DFT results

PBE predicts that a (11-20)-oriented surface of indium aluminum antimonide (InAlSb2) [R3m] (6.8 Å film) has a mean distance to the nearest neighbour of 2.735 Å, a distance between the film's outermost nuclei of 5.252 Å and a shortest distance between two atoms of 2.679 Å.
PBEsol gives the (100) surface of W2MoSi6 [C2/m] (7.8 Å film) a mean distance to the nearest neighbour of 2.535 Å, a distance between the film's outermost nuclei of 6.340 Å and a shortest distance between two atoms of 2.521 Å.
PBE gives a (100) thin film of indium aluminum nitride (In2AlN3) (about 10 Å thick (on the ordered crystal's own axes), with Sc for the outermost In) a mean distance to the nearest neighbour of 1.975 Å, a height between the outermost atoms of 8.258 Å and a distance from a replaced site to the nearest atom of the rest of the film of 2.017 Å.
PBEsol predicts that the (11-20) surface of AuInTe2 [P3m1] (6.8 Å film) has a mean distance to the nearest neighbour of 2.736 Å, a distance between the film's outermost nuclei of 5.189 Å and a shortest distance between two atoms of 2.665 Å.
PBEsol predicts that the (111) surface of Al [Fm-3m] (11.6 Å film) has a mean distance to the nearest neighbour of 2.842 Å, a distance between the film's outermost nuclei of 9.396 Å and a shortest distance between two atoms of 2.842 Å.
PBEsol predicts that the (11-20) surface of Ga2AlAs3 [P3m1] (4.0 Å film) has a mean distance to the nearest neighbour of 2.407 Å, a distance between the film's outermost nuclei of 2.525 Å and a shortest distance between two atoms of 2.403 Å.
PBEsol gives the (001) tetragonal scheelite BVO surface [I41/a] (11.6 Å film) a mean distance to the nearest neighbour of 1.818 Å, a distance between the film's outermost nuclei of 10.41 Å and a shortest distance between two atoms of 1.658 Å.
PBEsol gives a nanosheet of Ge2SiH (with F for the outermost H) a mean distance to the nearest neighbour of 2.047 Å, a height between the outermost atoms of 10.63 Å and a distance from a replaced site to the nearest atom of the rest of the film of 1.617 Å.